Simulation summary

beta-Si3N4 [P63/m], P on Si's site next to Ti on Si's site, charge -2, spin 1/2, about C1 symmetry, nucleus: P with 3 N at 1.66 to 1.77 Å, part of the defect, 3.25 Å from the atom with the most spin by PBEsol on HSE06 geometries (remark: the isotropic part lacks core polarization; in a test radical the isotropic part was over 25% off the all-electron value) → isotropic ³¹P hyperfine coupling constant 84.8 MHz, anisotropic part of the ³¹P hyperfine tensor, (A∥ − a_iso)/2 10.3 MHz
3C-gallium phosphide, Au-for-Ga substitution (Au(Ga)), charge +1, spin 3/2, about Td symmetry, nucleus: P with 4 Ga at 2.36 Å, 9.74 Å from the atom with the most spin, mean of 12 alike by hybrid DFT (HSE06) (remark: the ground state is unsure; the isotropic part lacks core polarization) → isotropic ³¹P hyperfine coupling constant 2.73 MHz, anisotropic part of the ³¹P hyperfine tensor, (A∥ − a_iso)/2 1.09 MHz